| crystal | space group | case | method | remark | surface energy γ [J m-2] | lab value |
|---|---|---|---|---|---|---|
| WMoC2S2 | Cm | (010) surface, 3.7 Å film | DFT (LDA) | - | -0.06 | - |
| L11 NiCu | R-3m | (10-10) surface plane, t_film = 4.3 Å | PET-OMat-S (machine-learned potential) | - | 2.05 | - |
| MnWO4 (manganese(II) tungstate) | P2/c | (001) surface plane, t_film = 7.5 Å | MACE-MPA-0 (machine-learned potential) | - | 1.06 | - |
| MgO (magnesia) | Fm-3m | (001) surface plane, t_film = 4.2 Å | DFT (PBE) | doubtful: it includes the strain energy of another functional's geometry | 0.83 | surface energy = 1.2 J/m² (rock-salt, (001) face) |
| Li2CdZnP2 | R3m | (11-20) surface plane, t_film = 8.4 Å | MACE-MPA-0 (machine-learned potential) | - | 0.53 | - |
| LiFeP | P4/nmm | (100) surface plane, t_film = 7.3 Å | rSCAN | doubtful: it includes the strain energy of another functional's geometry | 1.75 | - |
| CoCuAl | I4mm | (110) surface plane, t_film = 4.0 Å | DFT (r2SCAN) | doubtful: it includes the strain energy of another functional's geometry | 1.65 | - |
| AlBN2 | R3m | (11-20) surface, 8.5 Å film | PBE+D3 | doubtful: it includes the strain energy of another functional's geometry | 1.75 | - |